## InGaTe2 (P3m1)
SCAN results
remark: doubtful: it includes the strain energy of another functional's geometry
formation energy: -0.36 eV per atom